{"compound": "gas-phase ligand exchange Cu(dmap)2 + SiH2Cl2 → Cu(dmap)Cl + SiH2ClOCH(CH2N(CH3)2)(CH3)", "system": "dmap: 1-dimethylamino-2-propoxide", "method": "r2SCAN-D4//ωB97X-D3(BJ)", "remark": "not checked against measurements", "enthalpy change of the reaction at 298 K [kJ mol⁻¹]": -30.7}
{"compound": "TaF5 + Al(C2H5)3 → Ta(C2H5)F4 + Al(C2H5)2F (gas-phase ligand exchange)", "method": "CCSD(T)//ωB97X-D3(BJ)", "remark": "not checked against measurements", "enthalpy change of the reaction at 298 K [kJ mol⁻¹]": -48.4}
{"compound": "gas-phase reaction CH3C(NH)NH2 → CH2C(NH)NH2 + H", "method": "r2SCAN-D4//PBE0-D3(BJ)", "remark": "not checked against measurements", "reaction enthalpy Δ_rH at T = 298 K [kJ mol⁻¹]": 377.5}
{"compound": "gas-phase reaction YF3 + NH3 → YF2(NH2) + HF", "method": "ωB97M(2)//PBE0-D3(BJ)", "remark": "not checked against measurements", "reaction enthalpy ΔH_r at T = 298 K [kJ mol⁻¹]": 127.3}
{"compound": "gas-phase reaction WCl5 + SiH4 → WHCl4 + SiH3Cl", "method": "ωB97M(2)//PBE0-D3(BJ)", "remark": "not checked against measurements; spin-orbit coupling is treated only roughly", "reaction enthalpy ΔH_r at T = 298 K [kJ mol⁻¹]": 8.3}
{"compound": "gas-phase reaction Cu(hfac)2 → Cu(hfac)(CF3) + CF3C(O)CHCO", "system": "hfac: hexafluoroacetylacetonate", "method": "r2SCAN-D4//PBE0-D3(BJ)", "remark": "not checked against measurements", "reaction enthalpy Δ_rH at T = 298 K [kJ mol⁻¹]": 239.3}
{"compound": "gas-phase reaction In(NEtMe)3 + HF → InF(NEtMe)2 + HNEtMe", "method": "r2SCAN-D4//PBE0-D3(BJ)", "remark": "not checked against measurements", "reaction enthalpy ΔH_r at T = 298 K [kJ mol⁻¹]": -78.4}
{"compound": "the gas-phase reaction SnH3(NHMe) → SnH2 + MeNH2", "method": "ωB97M-V//PBE0-D3(BJ)", "remark": "not checked against measurements", "reaction enthalpy ΔH_r at T = 298 K [kJ mol⁻¹]": 65.3, "reaction Gibbs energy, Δ_rG, at T = 298 K and p = 1 bar [kJ mol⁻¹]": 23, "reaction Gibbs energy, Δ_rG, at T = 500 K and p = 1 bar [kJ mol⁻¹]": -5, "reaction Gibbs energy, Δ_rG, at T = 700 K and p = 1 bar [kJ mol⁻¹]": -33}
{"compound": "the gas-phase reaction AlMe2Cl + H2O → AlMeCl(OH) + CH4", "method": "CCSD(T)//PBE0-D3(BJ)", "remark": "not checked against measurements", "reaction enthalpy ΔH_r at T = 298 K [kJ mol⁻¹]": -140.8}
{"compound": "gas-phase reaction CH3CH2CH2N(CH3)CH3 → CH3CH2CH2 + N(CH3)2", "method": "ωB97M-V//PBE0-D3(BJ) in PySCF", "remark": "not checked against measurements", "reaction enthalpy Δ_rH at T = 298 K [kJ mol⁻¹]": 326.0}
{"compound": "gas-phase reaction MoF6 + Si(NH2)3 → MoF5 + SiF(NH2)3", "system": "second reactant: a molecular model of a K centre, which is a threefold Si with an unpaired electron; surface modeled: silicon nitride", "method": "ωB97M-V//ωB97X-D3(BJ)", "remark": "not checked against measurements; the pair has a much lower bound form, so the molecule may stay on the site instead", "enthalpy change of the reaction at 298 K [kJ mol⁻¹]": -347.3, "ΔG of reaction at 100 °C and 1 bar [kJ mol⁻¹]": -356.1, "ΔG of reaction at 200 °C and 1 bar [kJ mol⁻¹]": -358.3, "ΔG of reaction at 300 °C and 1 bar [kJ mol⁻¹]": -360.4, "ΔG of reaction at 400 °C and 1 bar [kJ mol⁻¹]": -362.4}
{"compound": "gas-phase reaction SiCl(CH3)3 + Si(NH2)(OSiH3)3 → Si(CH3)3(NH2) + SiCl(OSiH3)3", "system": "second reactant: a molecular model of an amino group on oxide; surface modeled: silicon oxynitride", "method": "r2SCAN-D4//ωB97X-D3(BJ)", "remark": "not checked against measurements", "enthalpy change of the reaction at 298 K [kJ mol⁻¹]": 27.0}
{"compound": "gas-phase reaction HfCpCl3 + Si(OOH)(OSiH3)3 → Hf(OOSi(OSiH3)3)CpCl2 + HCl", "system": "second reactant: a molecular model of a hydroperoxide; surface modeled: silica", "method": "r2SCAN-D4//ωB97X-D3(BJ)", "remark": "not checked against measurements; the new group bends back onto the metal, which a surface may not allow", "enthalpy change of the reaction at 298 K [kJ mol⁻¹]": -18.6}
{"compound": "gas-phase reaction PEt3 + HF → PEt2F + C2H6", "method": "ωB97M-V//PBE0-D3(BJ)", "reaction enthalpy ΔH_r at T = 298 K [kJ mol⁻¹]": -65.4, "reaction Gibbs energy, Δ_rG, at T = 298 K and p = 1 bar [kJ mol⁻¹]": -70, "reaction Gibbs energy, Δ_rG, at T = 500 K and p = 1 bar [kJ mol⁻¹]": -74, "reaction Gibbs energy, Δ_rG, at T = 700 K and p = 1 bar [kJ mol⁻¹]": -77}
{"compound": "gas-phase reaction BH2(NiPr2) → BH2(NHiPr) + propene", "method": "ωB97M(2)//PBE0-D3(BJ)", "remark": "not checked against measurements", "reaction enthalpy ΔH_r at T = 298 K [kJ mol⁻¹]": 70.6}
{"compound": "gas-phase reaction SiMe3(NEtMe) → SiHMe3 + MeN=CHMe", "method": "ωB97M-V//PBE0-D3(BJ)", "remark": "not checked against measurements", "reaction enthalpy ΔH_r at T = 298 K [kJ mol⁻¹]": 129.5, "reaction Gibbs energy, Δ_rG, at T = 298 K and p = 1 bar [kJ mol⁻¹]": 80, "reaction Gibbs energy, Δ_rG, at T = 500 K and p = 1 bar [kJ mol⁻¹]": 45, "reaction Gibbs energy, Δ_rG, at T = 700 K and p = 1 bar [kJ mol⁻¹]": 10}